DFT results

| Crystal | Space group | Theory | Result | measured |
|---|---|---|---|---|
| Sr2TaTcO6 | #225 | DFT-PBEsol | ρ 7.25 g/cm³; total DOS at the Fermi energy 0.14 per eV per atom | - |
| WI2F6 | #69 | DFT-r2SCAN | smallest principal value of ħω_p 0.03 eV; flat-surface solar absorptance 58 %; plasmonic quality factor −ε1/ε2 at 633 nm 4.82; reflectance at 633 nm 35 %; reflectance contrast between polarisations at 633 nm 95 points | - |
| Ba2MgMoN4 | #152 | DFT-PBEsol | atomic volume 18 Å³ per atom | - |
| OsO2 | P42/mnm | DFT-r2SCAN | ρ 11.59 g/cm³; formation energy with respect to competing phases -33 meV atom⁻¹; cohesive energy (E_coh) 5.65 eV atom⁻¹; total DOS at the Fermi energy 0.35 per eV per atom | density 11.4 g/cm³ (tetragonal, 298 K), cohesive energy 5.47 eV per atom (heats of formation) |